Calculated properties

r²SCAN ΔSCF run on gallium mononitride (GaN), defect pair of a Li-for-Ga substitution and the N vacancy, charge +1, atom: N with 3 Ga at 1.88 to 1.90 Å and 1 Li at 1.93 Å, 1.9 Å from the defect (remark: such values missed their lab check) finished: core-level N 1s binding-energy shift (relative to the perfect crystal) = -0.71 eV, initial-state part of the N 1s shift (relative to the perfect crystal) = -0.78 eV, final-state (screening) part of the N 1s shift (relative to the perfect crystal) = 0.07 eV
HSE06 on r²SCAN geometries run on amorphous 5:1:6 indium-gallium-zinc oxide, O atom (bonded to 1 In, 1 Ga and 2 Zn at 1.89 to 2.20 Å), defect-free, quenched sample 7 (remark: such values missed their lab check; a learned potential made the glass) finished: quadrupole coupling C_Q of ¹⁷O = -1.95 MHz
HISS run on quartz (silicon(IV) oxide) (space group P3221), defect pair of a Hf-for-Si substitution and the F interstitial, net spin 0 μB at charge +1 and 1 μB at charge 0, in a metastable form at charge +1 (remark: the same atoms are lower as another defect; this method missed its lab check) finished: transition level above valence band (+1/0) = 0.82 eV, transition level below conduction band (+1/0) = 8.16 eV
RPBE//rev-vdW-DF2 run on HCOOH adsorbed on Rh(100) (remark: the same calculation in rev-vdW-DF2 missed its lab check) finished: adsorption energy (negative if bound) = -0.17 eV, formation energy (against H2O(g), CH4(g) and H2(g)) = 1.97 eV
r²SCAN with HSE06 band edges run on GaAl7N8 (space group Cm), Ag interstitial, an ordered alloy (remark: a lower state may be missing; an unsure finite-size correction) finished: zero phonon line (electron capture at charge +2) = 4.57 eV, relaxation energy (electron capture at charge +2) = 0.56 eV, mean phonon energy (electron capture at charge +2) = 69 meV, lower bound on the Huang Rhys factor (electron capture at charge +2) = 8.1, classical barrier to nonradiative capture (electron capture at charge +2) = 7.15 eV, emission width at 300 K (electron capture at charge +2) = 0.50 eV
HSE06 run on hafnium zirconate (HfZrO4) (space group Pc), W-for-Hf substitution, polar orthorhombic phase, Hf and Zr in alternate (001) planes, charge +1, spin 1/2, about C1 symmetry, nucleus: Zr with 7 O at 2.02 to 2.27 Å, 3.42 Å from the atom with the most spin finished: net spin on the atom (in its Voronoi cell) = 0.007 electrons, net s spin on the atom (in its PAW sphere) = 0.002 electrons, net d spin on the atom (in its PAW sphere) = 0.005 electrons
HSE06 ΔSCF on HSE06+D3(BJ) geometries run on amorphous Al2O3 layer on the SnO(001) substrate, O atom (bonded to 1 H at 0.98 Å and 2 Al at 1.78 to 1.94 Å; bonded to the added H; 1.1 Å into the amorphous Al2O3 from the interface) at a regular Sn-Al bond with added H (charge +1; 0.3 Å into the SnO from the interface) in a stack (remark: atoms' shifts narrowly missed their lab check; one small model of the interface; the passivant doesn't stay bonded at the defect; the named bond stays whole, and another breaks; includes this model's interface dipole) finished: core-level O 1s binding-energy shift (relative to the mean line inside the SnO without the defect) = 3.72 eV
r²SCAN on r²SCAN+rVV10 geometries run on clean Ru(0001), C atom (bonded to H and 2 C, and to 2 Ru of the surface) of intact adsorbed Mo(C6H6)2, coverage 0.99 per nm² (remark: partly dissociated, with a bond stretched by over 18%; at best metastable, as a reacted form is lower) finished: Bader charge of C (ground state) = -0.18 e, Bader charge of C (with the core hole, counting its charge) = -1.16 e, adsorbate's gain of Bader electrons with the core hole (which overstates the charge transfer) = 0.90
DD-RSH-CAM run on stibnite Sb2S3 (space group Pnma), Ta on Sb's site, on the 4c site with 5 S neighbours at a mean 2.70 Å finished: distance from the Ta atom to its nearest neighbour, S (charge -2) = 2.38 Å, displacement of the Ta atom from the lattice site (charge -2) = 0.21 Å
DD-PBE0 on HSE06 geometries run on diamond (carbon), Cr substitutional, charge -1, spin 1/2, about D2d symmetry, nucleus: C with 4 C at 1.52 to 1.54 Å, 5.05 Å from the atom with the most spin, mean of 4 alike finished: isotropic ¹³C hyperfine coupling a = 1.41 MHz, axial ¹³C hyperfine coupling b (A∥ = a + 2b) = 0.14 MHz, net spin on the atom (in its Voronoi cell) = 0.001 electrons
RPBE on rescaled r²SCAN geometries run on Cu (space group Fm-3m), cleavage through a sheet of In on Cu sites in the (111) plane, 18.09 In per nm² or 1 per primitive cell of the plane, neutral cell, cut between atomic planes 2.06 Å apart (remark: not checked against measurements) finished: relaxed work of separation (both faces together) = 0.763 J/m²
HSE06 run on 3C-SiC (space group F-43m), Mg on Si's site, 3C polytype, charge 0, spin 1, about C3v symmetry, nucleus: Si with 4 C at 1.84 to 1.89 Å, 1.84 Å from the atom with the most spin, mean of 3 alike finished: net spin on the atom (in its Voronoi cell) = -0.002 electrons, net s spin on the atom (in its PAW sphere) = -0.003 electrons, net p spin on the atom (in its PAW sphere) = -0.006 electrons, net d spin on the atom (in its PAW sphere) = 0.006 electrons
rev-vdW-DF2 run on clean W(110), ordered monolayer of the carboxylic acid C19H38O2 (R-COOH → RCOO* + ½ H2, R = octadecyl), 4.72 molecules per nm², 1 per cell (remark: not checked against measurements; a carboxylate has bent over, and binds through its carbon too) finished: reaction energy per molecule (from the uncoated surface and the gas, negative if favourable) = -3.67 eV, reaction energy per area (from the uncoated surface and the gas, negative if favourable) = -17.3 eV/nm²
DD-PBE0 on HSE06 geometries run on ferroelectric orthorhombic hafnium dioxide, defect pair of a N-for-O substitution and a N-for-O substitution, charge -1, spin 1/2, on the O site with 3 Hf at a mean 2.10 Å and the O site with 4 Hf at a mean 2.18 Å, about C1 symmetry, nucleus: O with 4 Hf at 2.12 to 2.26 Å, 2.8 Å from the atom with the most spin (remark: this charge is never the stable one; the electron may be partly the host's own) finished: isotropic ¹⁷O hyperfine coupling a = -8.47 MHz, axial ¹⁷O hyperfine coupling b (A∥ = a + 2b) = -4.18 MHz, quadrupole coupling eQVzz/h of ¹⁷O = -1.18 MHz, net spin on the atom (in its Voronoi cell) = 0.025 electrons
r²SCAN+rVV10 run on amorphous GeSe, reaction Ge-Se + HCl → Ge-Cl + H-Se of one molecule with one Ge-Se bond, at one 2.48 Å bond picked for a low product, with the attacked Ge bonded to 2 Se and 2 Ge, and the leaving Se to 2 Ge at an angle of 86° to the bond (remark: a learned potential made the glass; other bonds change too; the molecule splits at another bond first) finished: zero-point correction to the reaction energy (from the free gas and the empty glass) = 0.06 eV
HSE06 run on C-type yttrium(III) oxide, defect pair of an Al-for-Y substitution and an O self-interstitial, charge +1, spin 1/2, on the Y site with 6 O at a mean 2.28 Å, about C1 symmetry, nucleus: O with 1 O at 1.44 Å, 1 Al at 1.92 Å and 2 Y at 2.51 to 2.67 Å, part of the defect, 2.52 Å from the atom with the most spin (remark: this charge is never the stable one) finished: net p spin on the atom (in its PAW sphere) = 0.109 electrons
optB88-vdW//rev-vdW-DF2 run on reaction Ir(EtCp)(cod)* → Ir(cod)* + (EtCp)* on Ir(211) precovered with 5.5 H per nm², 1.82 nm² cell, cod: 1,5-cyclooctadiene (remark: the same calculation in rev-vdW-DF2 missed its lab check on clean surfaces' barriers; the barrier may be far too high, as the path may not begin at the reactant's lowest pose; the clean surface was searched harder than the layer; DFT didn't follow the whole path; it binds differently on the clean surface) finished: energy of the transition state less that on the clean surface, both relative to the gas = 3.11 eV
G0W0@ωB97X-D3(BJ)//ωB97X-D3(BJ) run on gaseous SiMe3Et, name: ethyltrimethylsilane finished: binding energy of occupied level 1 (counted from the highest, with levels of like energy grouped) = 10.3 eV, binding energy of occupied level 2 (counted from the highest, with levels of like energy grouped) = 10.8 eV, binding energy of occupied level 3 (counted from the highest, with levels of like energy grouped) = 12.5 eV, binding energy of occupied level 4 (counted from the highest, with levels of like energy grouped) = 12.9 eV, binding energy of occupied level 5 (counted from the highest, with levels of like energy grouped) = 13.6 eV, binding energy of occupied level 6 (counted from the highest, with levels of like energy grouped) = 14.0 eV
r²SCAN + T-matrix and Boltzmann transport run on zincblende GeSi, Mg-for-Si substitution, ordered model, neutral, 2 unpaired electrons, 1e20 defects/cm³ (remark: this method missed its lab check; leaves out scattering by the defect's spin or reorientation; the change in the bonds probably reaches beyond the atoms calculated; rough, as its electronic state depends on the k-points; the real, disordered material conducts heat much less well; sensitive to a small gap between the defect's levels) finished: reduction of the lattice thermal conductivity at 300 K = 67 %, added thermal resistivity at 300 K = 16 m K/kW
r2SCAN run on diffusion of the interstitial F along the coincidence interface of C54 TiSi2(001) with Si-terminated 3C-SiC(111), matched at 3:7 surface cells, rotated by 10.7°, SiC strained by 1.6% and 1%, with a the shortest axis and c the longest (remark: this method missed its lab check; an idealized interface; some host atoms leave their sites in the lowest form) finished: migration barrier (along [110]) = 1.66 eV, migration barrier (in the plane, perpendicular to [110]) = 1.66 eV, migration barrier in the easiest direction minus the bulk's = 1.31 eV, migration barrier in the easiest direction minus the bulk's, plus the segregation energy = -0.88 eV
B3LYP-D4/C-PCM run on transition state in the aqueous cleavage of the Hf-N bond of HfF3-NHHf(OH)3 (a cluster model of the oxidised surface of a nitride of Hf) by acid hydrolysis with H3O⁺, 3 further explicit waters, etchant at 1 mol/L, hydrolysis; at this point: Hf-N breaks finished: Hf-N distance (bond to the leaving group) = 3.497 Å, magnitude of the imaginary frequency = 85 cm-1
r²SCAN+rVV10 run on one Cs atom on a free-standing octahedral (1T) HfS2 monolayer missing one S atom from the upper face and a nearest S atom from the lower face, where it lands, in a periodic sheet of 46 atoms finished: highest filled level relative to the vacuum (on the atom's side) = -3.88 eV, lowest empty level relative to the vacuum (on the atom's side) = -3.77 eV
RPBE run on boron diffusion along the coincidence-site-lattice interface between iridium (111) and titanium-terminated TiN(111), matched at 16:13 surface cells, rotated by 13.9°, TiN strained by 0.8% and 0.8% (remark: the same calculation in r2SCAN missed its lab check; an idealized interface) finished: energy of the substitutional B above the most stable state of B there = 0.89 eV, energy of the interstitial B above the most stable state of B there = 0.00 eV
PBEsol run on C diffusion along the coincidence interface of Cu(111) with β-Si3N4(0001), matched at 9:1 surface cells, rotated by 0°, Si3N4 strained by -0.3% and -0.3% (remark: the same calculation in r2SCAN missed its lab check; an idealized interface) finished: segregation energy from its most stable site in bulk Cu (negative if bound) = -0.99 eV